Calculated properties

transition-state theory on ωB97M-V//r2SCAN+rVV10 run on amorphous Al₂O₃ with 7.2 OH per 100 Å² of surface, reaction [C5H7O2]* + Mo(CO)6 → [C5H7O2]Mo(CO)5* + CO at a full inhibitor layer of acetylacetone (enol) (bound by Hacac + OH* → C5H7O2* + H2O; 3.6 per nm²), 1.11 nm² cell, gas at 10 Pa (remark: not checked against measurements; one patch of a glass that a learned potential made; the slab has a lower form; with estimated vibrations) finished: common logarithm of the net per-site reaction rate in s⁻¹ at 150 °C, competition from other reactions ignored = -8.9, common logarithm of the net per-site reaction rate in s⁻¹ at 250 °C, competition from other reactions ignored = -7.1, common logarithm of the net per-site reaction rate in s⁻¹ at 350 °C, competition from other reactions ignored = -5.9
transition-state theory on optB88-vdW//r2SCAN+rVV10 run on pristine TiN(100), reaction [C4H7O]* + Mo(NtBu)2(NMe2)2 → NMe2* + [C4H7O]Mo(NtBu)2(NMe2)* (Mo(NtBu)2(NMe2)2 = bis(tert-butylimido)bis(dimethylamido)molybdenum) at a full inhibitor layer of butanal (bound by butanal → C4H7O* + ½ H2; 5.6 per nm²), 1.78 nm² cell, gas at 10 Pa (remark: not checked against measurements; from a constrained structure, not a true saddle; its electronic state is in doubt; the final products' energy is unknown; with estimated vibrations) finished: common logarithm of the net per-site reaction rate in s⁻¹ at 150 °C, competition from other reactions ignored = -68.4, common logarithm of the net per-site reaction rate in s⁻¹ at 250 °C, competition from other reactions ignored = -56.7, common logarithm of the net per-site reaction rate in s⁻¹ at 350 °C, competition from other reactions ignored = -48.8
transition-state theory on rev-vdW-DF2//r2SCAN+rVV10 run on amorphous SiO₂ with 4.1 OH per 100 Å² of surface, reaction [C2H3O2]* + Hf(OiPr)4 → OiPr* + [C2H3O2]Hf(OiPr)3 (Hf(OiPr)4 = tetraisopropoxohafnium) at a full inhibitor layer of acetic acid (bound by AcOH + OH* → C2H3O2* + H2O; 3.4 per nm²), less one molecule per cell,, 1.45 nm² cell, gas at 10 Pa (remark: not checked against measurements; an unconfirmed saddle; one patch of a glass that a learned potential made; the slab has a lower form; with estimated vibrations) finished: common logarithm of the net per-site reaction rate in s⁻¹ at 150 °C, competition from other reactions ignored = 1.3, common logarithm of the net per-site reaction rate in s⁻¹ at 250 °C, competition from other reactions ignored = 0.1, common logarithm of the net per-site reaction rate in s⁻¹ at 350 °C, competition from other reactions ignored = -0.8
transition-state theory on HSE06-D3(BJ)//r2SCAN+rVV10 run on non-crystalline Si₃N₄ with 4.3 surface NH₂ and 4.3 surface NH per square nanometer, reaction N-H* + RuCpEt(CO)2 → N-RuEt(CO)2* + CpH (RuCpEt(CO)2 = dicarbonyl(cyclopentadienyl)(ethyl)ruthenium) at a full inhibitor layer of acetylacetone (enol) (bound by Hacac + NH2* → C5H7O2* + NH3; 3.4 per nm²), less one molecule per cell,, 1.16 nm² cell, gas at 10 Pa (remark: not checked against measurements; an unconfirmed saddle; its edge-sharing tetrahedra may be unusually reactive; one patch of a glass that a learned potential made; the separated products may be too high; the slab has a lower form; with estimated vibrations) finished: common logarithm of the net per-site reaction rate in s⁻¹ at 150 °C, competition from other reactions ignored = -25.8, common logarithm of the net per-site reaction rate in s⁻¹ at 250 °C, competition from other reactions ignored = -21.2, common logarithm of the net per-site reaction rate in s⁻¹ at 350 °C, competition from other reactions ignored = -18.1
transition-state theory on optB88-vdW//r2SCAN+rVV10 run on bare Mo(110), reaction MoCl5 → MoCl4* + Cl* at a full inhibitor layer of hexafluoroacetylacetone (enol) (bound by Hhfac → C5HO2F6* + ½ H2; 2.6 per nm²), less one molecule per cell,, 1.54 nm² cell, gas at 10 Pa (remark: not checked against measurements; an upper limit; other bonds change too; with estimated vibrations) finished: common logarithm of the net per-site reaction rate in s⁻¹ at 250 °C, competition from other reactions ignored = 4.1, common logarithm of the net per-site reaction rate in s⁻¹ at 400 °C, competition from other reactions ignored = 4.1, common logarithm of the net per-site reaction rate in s⁻¹ at 550 °C, competition from other reactions ignored = 4.0
transition-state theory on ωB97M-V//r2SCAN+rVV10 run on amorphous HfO2 with 6.7 OH per nm², reaction O-[C6H11]* + Hf(NMe2)4 → O-Hf(NMe2)3* + [C6H11]NMe2 (Hf(NMe2)4 = tetrakis(dimethylamido)hafnium) at a full inhibitor layer of 3-hexyne (bound by hexyne + H* → C6H11*; 2.5 per nm²), 1.19 nm² cell, gas at 10 Pa (remark: not checked against measurements; an unconfirmed saddle; one patch of a glass that a learned potential made; the separated products may be too high; with estimated vibrations) finished: common logarithm of the net per-site reaction rate in s⁻¹ at 150 °C, competition from other reactions ignored = -12.4, common logarithm of the net per-site reaction rate in s⁻¹ at 250 °C, competition from other reactions ignored = -11.2, common logarithm of the net per-site reaction rate in s⁻¹ at 350 °C, competition from other reactions ignored = -10.4
transition-state theory on r2SCAN+rVV10 run on bare C54 TiSi₂(001) surface, reaction Mo(NMe2)4 → Mo(NMe2)3* + NMe2* (Mo(NMe2)4 = tetrakis(dimethylamido)molybdenum), 1.57 nm² cell, gas at 10 Pa (remark: this method missed its lab check on sticking probabilities; a structure isn't fully relaxed; other bonds change too; the product can fall back, so it assumes a further step that takes 1 s; the slab has a lower form; with estimated vibrations) finished: common logarithm of the net per-site reaction rate in s⁻¹ at 150 °C, competition from other reactions ignored = -5.2, common logarithm of the net per-site reaction rate in s⁻¹ at 250 °C, competition from other reactions ignored = -4.5, common logarithm of the net per-site reaction rate in s⁻¹ at 350 °C, competition from other reactions ignored = -3.9, common logarithm of the net per-site reaction rate in s⁻¹ at 450 °C, competition from other reactions ignored = -3.5
transition-state theory on r2SCAN+rVV10 run on clean Ru(0001), reaction [C4H7O2]* + Hf(NMe2)4 → NMe2* + [C4H7O2]Hf(NMe2)3* (Hf(NMe2)4 = tetrakis(dimethylamido)hafnium) at a full inhibitor layer of butanoic acid (bound by nPrCOOH → C4H7O2* + ½ H2; 6.3 per nm²), 1.57 nm² cell, gas at 10 Pa (remark: not checked against measurements; a surface atom is drawn up, over an unknown barrier; from a constrained structure, not a true saddle; the final products' energy is unknown; with estimated vibrations) finished: common logarithm of the net per-site reaction rate in s⁻¹ at 150 °C, competition from other reactions ignored = -107.0, common logarithm of the net per-site reaction rate in s⁻¹ at 250 °C, competition from other reactions ignored = -87.8, common logarithm of the net per-site reaction rate in s⁻¹ at 350 °C, competition from other reactions ignored = -74.8
transition-state theory on optB88-vdW//r2SCAN+rVV10 run on bare Cu(111), reaction [C5H9O2]* + Hf(NMe2)4 → NMe2* + [C5H9O2]Hf(NMe2)3* (Hf(NMe2)4 = tetrakis(dimethylamido)hafnium) at a full inhibitor layer of pivalic acid (bound by tBuCOOH → C5H9O2* + ½ H2; 3.4 per nm²), 1.48 nm² cell, gas at 10 Pa (remark: not checked against measurements; from a constrained structure, not a true saddle; with estimated vibrations) finished: common logarithm of the net per-site reaction rate in s⁻¹ at 150 °C, competition from other reactions ignored = -23.8, common logarithm of the net per-site reaction rate in s⁻¹ at 250 °C, competition from other reactions ignored = -20.3, common logarithm of the net per-site reaction rate in s⁻¹ at 350 °C, competition from other reactions ignored = -17.9
transition-state theory on r2SCAN+rVV10 run on hydroxylated monoclinic ZrO2(-111), with 4.5 bridging OH per nm², reaction O-H* + Ru(tmm)(CO)3 → O-Ru(CO)3(tmm·H)* (Ru(tmm)(CO)3 = tricarbonyl(trimethylenemethane)ruthenium) at a full inhibitor layer of acetylacetone (enol) (bound by Hacac + OH* → C5H7O2* + H2O; 3.0 per nm²), less one molecule per cell,, 1.33 nm² cell, gas at 10 Pa (remark: not checked against measurements; the product can fall back, so it assumes a further step that takes 1 s; the reference layer relaxed to a lower form; with estimated vibrations) finished: common logarithm of the net per-site reaction rate in s⁻¹ at 150 °C, competition from other reactions ignored = -15.6, common logarithm of the net per-site reaction rate in s⁻¹ at 250 °C, competition from other reactions ignored = -15.2, common logarithm of the net per-site reaction rate in s⁻¹ at 350 °C, competition from other reactions ignored = -14.9
transition-state theory on ωB97M-V//r2SCAN+rVV10 run on dimerized (100) face of Si₀.₅Ge₀.₅ (2×1 reconstruction, every dimer atom singly H-terminated), reaction Si-H* + BuSH → Si-SBu* + H2 (BuSH = butanethiol), 1.22 nm² cell, gas at 10 Pa (remark: r2SCAN+rVV10 missed its lab check on sticking probabilities; one random arrangement of the alloy) finished: common logarithm of the net per-site reaction rate in s⁻¹ at 150 °C, competition from other reactions ignored = -18.2, common logarithm of the net per-site reaction rate in s⁻¹ at 250 °C, competition from other reactions ignored = -14.8, common logarithm of the net per-site reaction rate in s⁻¹ at 350 °C, competition from other reactions ignored = -12.5, common logarithm of the net per-site reaction rate in s⁻¹ at 450 °C, competition from other reactions ignored = -10.8
transition-state theory on rev-vdW-DF2//r2SCAN+rVV10 run on amorphous TiO₂ with 4.1 OH per 100 Å² of surface, reaction SiMe3(NMe2) → SiMe3* + NMe2* (SiMe3(NMe2) = (dimethylamino)trimethylsilane), 1.46 nm² cell, gas at 10 Pa (remark: this method missed its lab check on sticking probabilities; one patch of a glass that a learned potential made; the product can fall back, so it assumes a further step that takes 1 s; with estimated vibrations) finished: common logarithm of the net per-site reaction rate in s⁻¹ at 150 °C, competition from other reactions ignored = -3.4, common logarithm of the net per-site reaction rate in s⁻¹ at 250 °C, competition from other reactions ignored = -5.4, common logarithm of the net per-site reaction rate in s⁻¹ at 350 °C, competition from other reactions ignored = -6.9, common logarithm of the net per-site reaction rate in s⁻¹ at 450 °C, competition from other reactions ignored = -8.0
transition-state theory on rev-vdW-DF2//r2SCAN+rVV10 run on clean W(110), reaction MoCl5 → MoCl4* + Cl* at a full inhibitor layer of aniline (bound by aniline → C6H6N* + ½ H2; 2.0 per nm²), less one molecule per cell,, 1.48 nm² cell, gas at 10 Pa (remark: not checked against measurements; the product can fall back, so it assumes a further step that takes 1 s; with estimated vibrations) finished: common logarithm of the net per-site reaction rate in s⁻¹ at 250 °C, competition from other reactions ignored = 1.8, common logarithm of the net per-site reaction rate in s⁻¹ at 400 °C, competition from other reactions ignored = 1.6, common logarithm of the net per-site reaction rate in s⁻¹ at 550 °C, competition from other reactions ignored = 1.5
transition-state theory on optB88-vdW//r2SCAN+rVV10 run on disordered RuO2 layer on Ru(0001), with 3.8 OH per nm² (a model of ruthenium's native oxide), reaction O-H* + HfCl4 → O-HfCl3* + HCl at a full inhibitor layer of acetic acid (bound by AcOH + OH* → C2H3O2* + H2O; 3.8 per nm²), less one molecule per cell,, 1.57 nm² cell, gas at 10 Pa (remark: not checked against measurements; from a constrained structure, not a true saddle; its electronic state is in doubt; one patch of a glass that a learned potential made; other bonds change too; the reference layer relaxed to a lower form; the true top may be higher; with estimated vibrations) finished: common logarithm of the net per-site reaction rate in s⁻¹ at 150 °C, competition from other reactions ignored = 4.2, common logarithm of the net per-site reaction rate in s⁻¹ at 250 °C, competition from other reactions ignored = 4.1, common logarithm of the net per-site reaction rate in s⁻¹ at 350 °C, competition from other reactions ignored = 4.1
transition-state theory on r2SCAN+rVV10 run on native oxide of tungsten, modeled as amorphous WO₃ with 4.1 OH per nm², reaction HfCp2Me2 → Hf(C5H5)2Me* + Me* (HfCp2Me2 = bis(cyclopentadienyl)dimethylhafnium), 1.46 nm² cell, gas at 10 Pa (remark: this method missed its lab check on sticking probabilities; one patch of a glass that a learned potential made; the product can fall back, so it assumes a further step that takes 1 s; with estimated vibrations) finished: common logarithm of the net per-site reaction rate in s⁻¹ at 150 °C, competition from other reactions ignored = 1.7, common logarithm of the net per-site reaction rate in s⁻¹ at 250 °C, competition from other reactions ignored = 0.4, common logarithm of the net per-site reaction rate in s⁻¹ at 350 °C, competition from other reactions ignored = -2.0, common logarithm of the net per-site reaction rate in s⁻¹ at 450 °C, competition from other reactions ignored = -3.8
transition-state theory on rev-vdW-DF2//r2SCAN+rVV10 run on Si(110), with one H on each top Si atom, reaction Si-H* + Si2H6 → Si-SiH2(SiH3)* + H2, 1.25 nm² cell, gas at 10 Pa (remark: this method missed its lab check on sticking probabilities; with estimated vibrations) finished: common logarithm of the net per-site reaction rate in s⁻¹ at 150 °C, competition from other reactions ignored = -25.3, common logarithm of the net per-site reaction rate in s⁻¹ at 250 °C, competition from other reactions ignored = -20.2, common logarithm of the net per-site reaction rate in s⁻¹ at 350 °C, competition from other reactions ignored = -16.7, common logarithm of the net per-site reaction rate in s⁻¹ at 450 °C, competition from other reactions ignored = -14.2